Simulation summary

Task: estimate the DFT (r2SCAN) result for Sc3ZnB4 (Pmmm, No. 47).
Answer: shear modulus G 125 GPa and tensile modulus 288 GPa

Q: What does DFT (r2SCAN) give for the (0001) surface plane of CuS (cupric sulfide) (R-3m, No. 166)?
A: The surface energy is 0.3 J/m^2.